Task: estimate the DFT-r2SCAN result for interstitial H in amorphous Ga-Zn oxide (Ga:Zn = 5:1) (mean over O sites bonded to 2 Ga + 1 Zn) (remark: a learned potential made the glass; not checked against measurements).
Answer: energy offset from the mean O site, q = +1 -0.10 eV

Q: What does DFT-r2SCAN give for interstitial hydrogen in amorphous InGaZnO4 quenched at 270 K/ps (mean over O sites bonded to 2 Ga + 2 Zn) (remark: a learned potential made the glass; not checked against measurements)?
A: The energy offset from the mean O site, q = +1 is 0.33 eV.

Task: estimate the DFT-r2SCAN result for H interstitial in amorphous In-Ga-Zn-O (In:Ga:Zn = 4:2:3) (mean over O sites bonded to 4 In) (remark: a learned potential made the glass; not checked against measurements).
Answer: energy offset from the mean O site, q = +1 0.17 eV

Q: What does DFT-r2SCAN give for oxygen vacancy in amorphous In–Zn–O (In:Zn = 1:2) (mean over O sites bonded to 2 In + 2 Zn) (remark: a learned potential made the glass; not checked against measurements)?
A: The energy offset from the mean O site, q = +2 is -0.03 eV.

Q: What does DFT-r2SCAN give for V_O defect in amorphous In-Ga-Zn oxide, In/Ga/Zn = 1/1/2 (mean over O sites bonded to 2 Ga + 1 Zn) (remark: a learned potential made the glass; not checked against measurements)?
A: The energy offset from the mean O site, q = +2 is 0.18 eV.

Q: What does DFT-r2SCAN give for interstitial H in amorphous In-Ga-Zn oxide (In:Ga:Zn = 1:3:2) (mean over O sites bonded to 1 In + 2 Ga) (remark: a learned potential made the glass; not checked against measurements)?
A: The energy offset from the mean O site, q = +1 is 0.12 eV.

Q: What does DFT-r2SCAN give for oxygen vacancy in amorphous In–Zn–O (In:Zn = 2:1) (mean over O sites bonded to 3 In + 1 Zn) (remark: a learned potential made the glass; not checked against measurements)?
A: The energy offset from the mean O site, q = +2 is 0.02 eV.

Q: What does DFT-r2SCAN give for H interstitial in amorphous Ga-Zn-O (Ga:Zn = 1:5) (mean over O sites bonded to 2 Ga + 2 Zn) (remark: a learned potential made the glass; not checked against measurements)?
A: The energy offset from the mean O site, q = +1 is 0.36 eV.

Q: What does DFT-r2SCAN give for V_O defect in amorphous In-Ga-Zn oxide, In/Ga/Zn = 2/1/3 (mean over O sites bonded to 1 In + 2 Zn) (remark: a learned potential made the glass; not checked against measurements)?
A: The energy offset from the mean O site, q = +2 is -0.02 eV.

Task: estimate the DFT-r2SCAN result for H interstitial in amorphous In-Ga-Zn-O (In:Ga:Zn = 2:3:1) (mean over O sites bonded to 2 Ga + 2 Zn) (remark: a learned potential made the glass; not checked against measurements).
Answer: energy offset from the mean O site, q = +1 0.11 eV

Q: What does DFT-r2SCAN give for V_O defect in amorphous In-Ga-Zn oxide, In/Ga/Zn = 1/3/6 (mean over O sites bonded to 4 Zn) (remark: a learned potential made the glass; not checked against measurements)?
A: The energy offset from the mean O site, q = +2 is -0.11 eV.

Q: What does DFT-r2SCAN give for V_O defect in amorphous In-Ga-Zn oxide, In/Ga/Zn = 1/1/4 (mean over O sites bonded to 2 In + 1 Zn) (remark: a learned potential made the glass; not checked against measurements)?
A: The energy offset from the mean O site, q = +2 is 0.05 eV.